First-principles data

crystal; system; functional; remark; result
the gas-phase reaction ZnF → Zn + F; -; ωB97M-V//PBE0-D3(BJ); -; "ΔH_diss(298 K) of the bond 283.9 kJ/mol; Gibbs free energy of reaction at 298 K and 1 bar 258 kJ/mol; Gibbs free energy of reaction at 500 K and 1 bar 240 kJ/mol; Gibbs free energy of reaction at 700 K and 1 bar 221 kJ/mol"
gas-phase reaction Si(NMe2)4 → Si(NMe2)3 + NMe2; -; ωB97M(2)//PBE0-D3(BJ); not checked against measurements; ΔH_diss(298 K) of the bond 420.9 kJ/mol
the gas-phase reaction IrCp(C2H4)(CO) → IrCp(CO) + C2H4; -; ωB97M-V//PBE0-D3(BJ); "not checked against measurements; a ground state's spin is unsure"; "ΔH_diss(298 K) of the bond 246.9 kJ/mol; Gibbs free energy of reaction at 298 K and 1 bar 193 kJ/mol; Gibbs free energy of reaction at 500 K and 1 bar 156 kJ/mol; Gibbs free energy of reaction at 700 K and 1 bar 120 kJ/mol"
gas-phase reaction AlH2Cl → AlH2 + Cl; -; r²SCAN-D4//PBE0-D3(BJ); not checked against measurements; ΔH_diss(298 K) of the bond 494.3 kJ/mol
gas-phase reaction VCl3Br → VCl3 + Br; -; r²SCAN-D4//PBE0-D3(BJ); -; ΔH_diss(298 K) of the bond 274.4 kJ/mol
the gas-phase reaction Zn(MeCp)2 → Zn(MeCp) + MeCp; -; ωB97M(2)//PBE0-D3(BJ); not checked against measurements; ΔH_diss(298 K) of the bond 248.0 kJ/mol
gas-phase reaction AlMe2(dmp) → AlMe2 + dmp; dmp: 3-dimethylaminopropyl; r²SCAN-D4//PBE0-D3(BJ); not checked against measurements; ΔH_diss(298 K) of the bond 401.2 kJ/mol
the gas-phase reaction SiCl2(OiPr)2 → SiCl(OiPr)2 + Cl; -; r²SCAN-D4//PBE0-D3(BJ); -; ΔH_diss(298 K) of the bond 473.5 kJ/mol
gas-phase reaction HfCl3(O2CH) → HfCl3 + O2CH; -; ωB97M-V//PBE0-D3(BJ); not checked against measurements; "ΔH_diss(298 K) of the bond 541.8 kJ/mol; Gibbs free energy of reaction at 298 K and 1 bar 490 kJ/mol; Gibbs free energy of reaction at 500 K and 1 bar 454 kJ/mol; Gibbs free energy of reaction at 700 K and 1 bar 419 kJ/mol"
the gas-phase reaction Fe(cod)(CO)3 → Fe(CO)3 + cod; cod: 1,5-cyclooctadiene; PBE0-D3(BJ); not checked against measurements; "ΔH_diss(298 K) of the bond 186.6 kJ/mol; ΔS_rxn at 298 K and 1 bar 228 J/(mol K)"
gas-phase reaction Zr(OH)(OMe)3 → Zr(OMe)3 + OH; -; PBE0-D3(BJ); not checked against measurements; "ΔH_diss(298 K) of the bond 502.3 kJ/mol; ΔS_rxn at 298 K and 1 bar 142 J/(mol K)"
gas-phase reaction ScCl → Sc + Cl; -; CCSD(T)//PBE0-D3(BJ); "not checked against measurements; a ground state's spin is unsure; the program warned about an electronic state"; ΔH_diss(298 K) of the bond 438.1 kJ/mol
the gas-phase reaction SbCl2(NEtMe) → SbCl2 + NEtMe; -; r²SCAN-D4//PBE0-D3(BJ); not checked against measurements; ΔH_diss(298 K) of the bond 212.2 kJ/mol
the gas-phase reaction Ti(NMe2)2(OiPr)2 → Ti(NMe2)(OiPr)2 + NMe2; -; CCSD(T)//PBE0-D3(BJ); not checked against measurements; ΔH_diss(298 K) of the bond 320.6 kJ/mol
gas-phase reaction MoO2H2 → MoO2H + H; -; ωB97M(2)//PBE0-D3(BJ); not checked against measurements; ΔH_diss(298 K) of the bond 299.0 kJ/mol
the gas-phase reaction ReBr3 → ReBr2 + Br; -; CCSD(T)//PBE0-D3(BJ); -; ΔH_diss(298 K) of the bond 250.2 kJ/mol
the gas-phase reaction SbH2(OtBu) → SbH2 + OtBu; -; r²SCAN-D4//PBE0-D3(BJ); not checked against measurements; ΔH_diss(298 K) of the bond 248.3 kJ/mol
gas-phase reaction Hf(NMe2)3(SMe) → Hf(NMe2)3 + SMe; -; ωB97M(2)//PBE0-D3(BJ); not checked against measurements; ΔH_diss(298 K) of the bond 396.4 kJ/mol
gas-phase reaction Al(NH2)(NMe2)2 → Al(NH2)(NMe2) + NMe2; -; r²SCAN-D4//PBE0-D3(BJ); not checked against measurements; ΔH_diss(298 K) of the bond 351.4 kJ/mol
gas-phase reaction Mn(hfac)2 → Mn(hfac) + hfac; hfac: hexafluoroacetylacetonato; r²SCAN-D4//PBE0-D3(BJ); not checked against measurements; ΔH_diss(298 K) of the bond 458.4 kJ/mol
gas-phase reaction Se(NHtBu)2 → Se(NHtBu) + NHtBu; -; r²SCAN-D4//PBE0-D3(BJ); not checked against measurements; ΔH_diss(298 K) of the bond 184.6 kJ/mol
gas-phase reaction ZnMe(nPr) → ZnMe + nPr; -; PBE0-D3(BJ); the same calculation in ωB97M-V missed its lab check; "ΔH_diss(298 K) of the bond 271.5 kJ/mol; ΔS_rxn at 298 K and 1 bar 162 J/(mol K)"
gas-phase reaction InBr3(NH3) → InBr3 + NH3; -; r²SCAN-D4//PBE0-D3(BJ); this method missed its lab check; ΔH_diss(298 K) of the bond 112.3 kJ/mol
the gas-phase reaction CuCl(SMe2) → CuCl + Me2S; -; CCSD(T)//PBE0-D3(BJ); -; ΔH_diss(298 K) of the bond 183.3 kJ/mol
gas-phase reaction AlMe3(NH3) → AlMe3 + NH3; -; PBE0-D3(BJ); this method missed its lab check; "ΔH_diss(298 K) of the bond 98.3 kJ/mol; ΔS_rxn at 298 K and 1 bar 147 J/(mol K)"
gas-phase reaction SiH2(C2H4) → SiH2 + C2H4; -; PBE0-D3(BJ); not checked against measurements; "ΔH_diss(298 K) of the bond 218.3 kJ/mol; ΔS_rxn at 298 K and 1 bar 160 J/(mol K)"
gas-phase reaction PH2(OH) → PH2 + OH; -; ωB97M-V//PBE0-D3(BJ); not checked against measurements; "ΔH_diss(298 K) of the bond 375.9 kJ/mol; Gibbs free energy of reaction at 298 K and 1 bar 333 kJ/mol; Gibbs free energy of reaction at 500 K and 1 bar 303 kJ/mol; Gibbs free energy of reaction at 700 K and 1 bar 273 kJ/mol"
gas-phase reaction PH2(OMe) → PH2 + OMe; -; ωB97M-V//PBE0-D3(BJ); not checked against measurements; "ΔH_diss(298 K) of the bond 331.6 kJ/mol; Gibbs free energy of reaction at 298 K and 1 bar 283 kJ/mol; Gibbs free energy of reaction at 500 K and 1 bar 250 kJ/mol; Gibbs free energy of reaction at 700 K and 1 bar 217 kJ/mol"
the gas-phase reaction WCl5(C2H4) → WCl5 + C2H4; -; PBE0-D3(BJ); "this method missed its lab check; spin-orbit coupling is treated only roughly"; "ΔH_diss(298 K) of the bond 33.4 kJ/mol; ΔS_rxn at 298 K and 1 bar 159 J/(mol K)"
gas-phase reaction IrF5 → IrF4 + F; -; ωB97M(2)//PBE0-D3(BJ); not checked against measurements; ΔH_diss(298 K) of the bond 180.8 kJ/mol
gas-phase reaction Zr(NMe2)(OiPr)3 → Zr(OiPr)3 + NMe2; -; ωB97M-V//PBE0-D3(BJ); not checked against measurements; "ΔH_diss(298 K) of the bond 357.1 kJ/mol; Gibbs free energy of reaction at 298 K and 1 bar 295 kJ/mol; Gibbs free energy of reaction at 500 K and 1 bar 251 kJ/mol; Gibbs free energy of reaction at 700 K and 1 bar 208 kJ/mol"
gas-phase reaction ZnMe(nBu) → ZnMe + nBu; -; ωB97M(2)//PBE0-D3(BJ); the same calculation in ωB97M-V missed its lab check; ΔH_diss(298 K) of the bond 294.3 kJ/mol